First-principles data

We ran r²SCAN+rVV10 on cubic ThO2(111)/monoclinic La2Si2O7(001) and found that its interfacial work of separation is 0.90 J/m2, its shortest nearest-neighbor distance across the interface is 2.31 Å and its interface dipole is -0.54 eV. When orthorhombic PtGe2(110)/cubic LiAlSi(110) is calculated with r²SCAN+rVV10 (remark: this method failed a lab check: work of separation), the interfacial work of separation is 1.26 J/m2. When orthorhombic Ta3N5(110)/rhombohedral Cr2O3(01-12) is calculated with r²SCAN+rVV10, the interfacial work of separation is 1.86 J/m2, the shortest nearest-neighbor distance across the interface is 1.95 Å and the interface dipole is 0.36 eV. We ran r²SCAN+rVV10 on rhombohedral Ga2O3(0001)/rhombohedral InF3(0001) and found that its interfacial work of separation is 1.28 J/m2, its shortest nearest-neighbor distance across the interface is 1.93 Å and its interface dipole is -0.25 eV.